Calculated properties

| Formula | Space group | Theory | Result |
|---|---|---|---|
| tetragonal CdBaSbF | P4/nmm | HSE06 | theoretical smallest valence-to-conduction band separation at the same k-point 0.89 eV |
| Y3Te2S | P-3m1 | vdW-DF-cx | heat of formation -1.63 eV atom⁻¹ |